DFT results

La-Ni-Sn compound LaNiSn (No. 62), dilute limit of In doping by r2SCAN (remark: it replaces Sn; with a chemical potential of -0.92 eV for the replaced atom) -> heat of solution with respect to the pure elemental solute -0.37 eV
MgFeIr4Ga2 (P4/mmm), (001) surface, ending in MgGa over 2 Ir by r2SCAN -> vacuum work function 2.9 eV